Formula & Case & Method & Carbon 2p content of the orbital vacated by vertical electron removal [%] & Rhodium 4d content of the orbital vacated by vertical electron removal [%] & Hole-orbital RMS radius (vertical ionisation) [Å] \\
\hline
gaseous Rh(MeCp)(C4H6) & name: (butadiene)(methylcyclopentadienyl)rhodium & ωB97M-V//ωB97X-D3(BJ) & 60 & 34 & 2.0 \\